{"formula": "F-43m BP with [C_B] = 2.7×10²¹ cm⁻³ (6.25% of B sites)", "case": "without spin-orbit coupling, periodic arrangement of neutral dopant atoms, undoped bulk r2SCAN cell dimensions", "xc": "LAK on r2SCAN geometries", "remark": "not checked against measurements", "rigid-band E_F − E_CBM of the pure host at equal electron concentration [eV]": 0.460, "rigid-band density of states at the Fermi level of the undoped host at the same electron concentration [per eV per cm³]": 9.4e+21}
{"formula": "SiH4 adsorbed on Ru/Si-terminated CsCl-type RuSi(110) precovered with 12.3 F per nm²", "case": "lateral cell area: 0.97 nm²", "xc": "r2SCAN+rVV10//rev-vdW-DF2", "remark": "the same calculation in rev-vdW-DF2 missed its lab check on clean surfaces; the surface itself rearranges; the layer rearranges into a lower form than its reference; an adsorbed state may be short-lived; only a state on top of the layer, and a chemisorbed one may have been missed; it may split as it lands; the layer has a lower arrangement that the search missed; may include a further rebuilding of the surface", "adsorption energy E_ads (negative = bound) [eV]": -0.32}
{"formula": "ferroelectric orthorhombic HfO2", "case": "F_O-Sc_Hf, charge +1, spin 1/2, on the O site with 3 Hf at a mean 2.10 Å, about C1 symmetry, nucleus: O with 4 Hf at 2.14 to 2.24 Å, 2.69 Å from the atom with the most spin", "xc": "DD-PBE0 on HSE06 geometries", "remark": "a lower, rearranged state exists; the electron may be partly the host's own", "¹⁷O A_iso [MHz]": -2.92, "¹⁷O anisotropic HFCC A_aniso (A∥ = A_iso + 2A_aniso) [MHz]": -4.63, "nuclear quadrupole coupling constant of ¹⁷O [MHz]": -1.78, "Voronoi atomic spin population ρ [electrons]": 0.024}
{"formula": "the reaction CH3CH(CH3)OH* → CH3CH(CH2)OH* + H* on Ru(0001) precovered with 1.3 PhEt per nm²", "case": "1.59 nm² cell, PhEt: ethylbenzene", "xc": "rev-vdW-DF2", "carbon-hydrogen distance in the activated complex (bond being broken) [Å]": 1.50, "magnitude of the TS imaginary frequency with the slab atoms held fixed [cm^-1]": 966, "Bader charge on the adsorbate in the transition state (net) [e]": -0.19, "zero-point energy correction to the forward activation energy [eV]": -0.16}
{"formula": "F/4H-SiC(11-20) at 18.6 F per nm², starting from the bare surface", "case": "reaction F(g) → F(surface), A = 1.07 nm² per surface cell", "xc": "rev-vdW-DF2//r2SCAN+rVV10", "remark": "r2SCAN+rVV10 missed its lab check on metals; a rebuilt layer, which a real surface needn't reach", "integral reaction energy at this coverage, averaged from zero coverage [eV]": -5.19}
{"formula": "the reaction SiI2OC(CH3)(CHC(CH3)(O))* → SiIOC(CH3)(CHC(CH3)(O))* + I* on Co/Si-terminated CoSi2(110)", "xc": "rev-vdW-DF2", "silicon-iodine distance in the activated complex (bond being broken) [Å]": 3.31, "magnitude of the TS imaginary frequency with the slab atoms held fixed [cm^-1]": 74, "Bader charge on the adsorbate in the transition state (net) [e]": -1.86, "zero-point energy correction to the forward activation energy [eV]": -0.02}
{"formula": "parallel bilayer of CdI2-type ZnCl2 on PtS2 midway between AbC AbC and AbC BcA stacking", "case": "stacking order: bottom → top, anions: uppercase, in-plane lattices: strained to match", "xc": "HSE06-D3(BJ) on r2SCAN+rVV10 geometries", "remark": "not checked against measurements", "potential step ΔV (upper minus lower vacuum) [mV]": 108.6}
{"formula": "TiN(100) surface with one Ti atom 0.2 Å below it replaced by Nb", "xc": "r2SCAN+rVV10 on rescaled rev-vdW-DF2 geometries", "remark": "the same calculation in rev-vdW-DF2 missed its lab check on pure metals", "reaction energy ΔE for host + Nb(s) → Nb-substituted host + Ti(s) [eV]": 1.44}
{"formula": "Al4Sb3As", "sg": "P-43m, cubic", "case": "Al-site Bi, chemically ordered alloy", "xc": "HSE06", "remark": "a charge may not be stable", "most positive stable charge state [e]": 2}
{"formula": "gas-phase SiH2Cl2 activation by Mo(C6H6)(CO)2 through oxidative addition to yield Mo(SiH2Cl)(C6H6)Cl(CO)2", "xc": "transition-state theory with Eckart tunneling on r2SCAN-D4//ωB97X-D3(BJ)", "remark": "the same calculation in ωB97M-V missed its lab check on rates; part of the path wasn't followed, so the barrier may be higher; overstated, as the saddle lies below the reactants; may be far slower at low pressure", "decadic logarithm of the reaction rate constant in cm³ per molecule per second at 100 °C in the high-pressure limit": -9.6, "decadic logarithm of the reaction rate constant in cm³ per molecule per second at 200 °C in the high-pressure limit": -10.3, "decadic logarithm of the reaction rate constant in cm³ per molecule per second at 300 °C in the high-pressure limit": -11.2, "decadic logarithm of the reaction rate constant in cm³ per molecule per second at 400 °C in the high-pressure limit": -11.8}
{"formula": "a single Co adatom on Cu(100) with a quarter monolayer of O", "xc": "r2SCAN+rVV10", "remark": "this method missed its lab check on metal adatoms; the added element's arrangement is assumed", "adsorption energy relative to the free atom (negative = bound) [eV]": -3.982}
{"formula": "bare α-Al2O3(0001)", "case": "reaction SiH2Cl2 → SiH2Cl* + Cl* (dissociative adsorption), lateral cell size 1.37 nm²", "xc": "HSE06-D3(BJ)//r2SCAN+rVV10", "calculated gap between the highest occupied and lowest unoccupied levels of the unreacted thin slab (surface states included) [eV]": 6.16, "slab HOMO energy vs. vacuum before reaction [eV]": -7.44, "energy of the slab's lowest unoccupied state relative to the vacuum level before reaction [eV]": -1.28, "calculated transition-state bandgap of the thin slab with surface states included [eV]": 5.84, "calculated thin-slab band gap including surface states with the products adsorbed [eV]": 6.02}
{"formula": "the aqueous cleavage of the Si-Si bond of Si(NH2)3-SiH3 (a cluster model of silicon-rich nitride) by water", "case": "3 further explicit waters, in pure water, associative path", "xc": "ωB97M-V/C-PCM//B3LYP-D4", "remark": "this method missed its lab check; the change with temperature is unreliable", "log₁₀(k_TST/s⁻¹) per bond (pure H₂O, 80 °C)": -0.3, "log₁₀(k_TST/s⁻¹) per bond (pure H₂O, 160 °C)": 0.6}
{"formula": "ZrO2 (polar orthorhombic Pca2₁) doped with Sc on 12.5% of the cation sublattice and charge-balanced by vacancies on 3.12% of O sites", "case": "(111) film, ε_xx = ε_yy = 0%, single SQS cell (Zr28Sc4O62)", "xc": "r2SCAN+rVV10", "remark": "the polar phase is strongly distorted", "crystal volume per cation-sublattice site [Å3]": 33.84, "mean anion polar displacement (fluorite reference) [Å]": 0.212, "mean biaxial stress (tension positive) [GPa]": 0.4}
{"formula": "borosilicate glass with four B to 15 Si (modelled as Si30B8O72)", "case": "reaction Si-O + H2 → Si-H + H-O of one molecule with one Si-O bond, at one 1.63 Å bond picked as typical, with the attacked Si bonded to 4 O, and the leaving O to 2 Si at an angle of 124° to the bond, in the product", "xc": "r2SCAN+rVV10", "remark": "the glass is a bond-switching model", "internuclear distance r between the attacked silicon and the leaving oxygen [Å]": 3.57, "d(Si–H) between the attacked atom and the attacking atom from the molecule [Å]": 1.46, "H–H separation between the attacking and transferring atoms of the molecule [Å]": 2.99, "distance between the leaving-group oxygen and the transferring hydrogen [Å]": 0.96}
{"formula": "organosilicate glass (SiCOH) with one methyl group to each Si (modelled as Si22C22O33H66)", "case": "reaction Si-CH3 + H2S → Si-SH + CH4 of one molecule with one Si-CH3 bond, at one 1.84 Å bond picked as typical, with the attacked Si bonded to O at 1.62, O at 1.63, O at 1.63 and C at 1.84 Å, and the leaving C to 3 H and 1 Si at angles of 111°, 111° and 111° to the bond, before the molecule comes", "xc": "r2SCAN+rVV10", "remark": "the glass is a bond-switching model", "net Bader charge of the silicon atom under attack [e]": 3.16, "Bader charge on the leaving C atom [e]": -0.74}